DFT-r2SCAN run on Zn2PtTi (P21/m) finished: per-atom electron population of the occupied Ti(3d) states = 3.1, mean energy of the filled titanium 3d states measured from the Fermi level = -2.03 eV, per-atom electron population of the occupied Pt(5d) states = 9.1, mean energy of the filled platinum 5d states measured from the Fermi level = -3.96 eV, per-atom electron population of the occupied Zn(3d) states = 10, mean energy of the filled zinc 3d states measured from the Fermi level = -7.53 eV
r2SCAN+rVV10 run on ZnPb2O2Br2 (C2/m) finished: per-atom electron population of the occupied O(2p) states = 5.0, DOS-weighted average of E − E_VBM over occupied O 2p states = -2.78 eV, per-atom electron population of the occupied Br(4p) states = 5.5, DOS-weighted average of E − E_VBM over occupied Br 4p states = -2.27 eV
DFT-r2SCAN run on Be13Hf (Fm-3c) finished: per-atom electron population of the occupied Hf(5d) states = 2.8, mean energy of the filled hafnium 5d states measured from the Fermi level = -2.43 eV
DFT-r2SCAN run on In2Au2La (P4/nmm) finished: per-atom electron population of the occupied La(5d) states = 2.0, mean energy of the filled lanthanum 5d states measured from the Fermi level = -2.08 eV, per-atom electron population of the occupied La(4f) states = 0.1, mean energy of the filled lanthanum 4f states measured from the Fermi level = -1.54 eV, per-atom electron population of the occupied Au(5d) states = 9.6, mean energy of the filled gold 5d states measured from the Fermi level = -4.85 eV
DFT-r2SCAN run on Sc3Mg2Ni2 (Cmmm) finished: per-atom electron population of the occupied Sc(3d) states = 2.0, mean energy of the filled scandium 3d states measured from the Fermi level = -1.52 eV, per-atom electron population of the occupied Ni(3d) states = 8.9, mean energy of the filled nickel 3d states measured from the Fermi level = -2.10 eV
r2SCAN+rVV10 run on ordered Cs3AuBr1.5Cl0.5 (C2/m) finished: per-atom electron population of the occupied Cs(5p) states = 6.0, DOS-weighted average of E − E_VBM over occupied Cs 5p states = -7.29 eV, per-atom electron population of the occupied Au(5d) states = 10, DOS-weighted average of E − E_VBM over occupied Au 5d states = -1.09 eV, per-atom electron population of the occupied Br(4p) states = 5.8, DOS-weighted average of E − E_VBM over occupied Br 4p states = -1.33 eV
DFT-r2SCAN run on CdRhF5 (C2/c) finished: per-atom electron population of the occupied Cd(4d) states = 9.9, DOS-weighted average of E − E_VBM over occupied Cd 4d states = -6.99 eV, per-atom electron population of the occupied Rh(4d) states = 7.0, DOS-weighted average of E − E_VBM over occupied Rh 4d states = -2.03 eV, per-atom electron population of the occupied F(2p) states = 5.6, DOS-weighted average of E − E_VBM over occupied F 2p states = -4.43 eV
DFT-r2SCAN run on Zr5Ti7O24 (P2) finished: per-atom electron population of the occupied Zr(4d) states = 1.7, DOS-weighted average of E − E_VBM over occupied Zr 4d states = -3.31 eV, per-atom electron population of the occupied Ti(3d) states = 1.9, DOS-weighted average of E − E_VBM over occupied Ti 3d states = -3.15 eV, per-atom electron population of the occupied O(2p) states = 4.9, DOS-weighted average of E − E_VBM over occupied O 2p states = -2.32 eV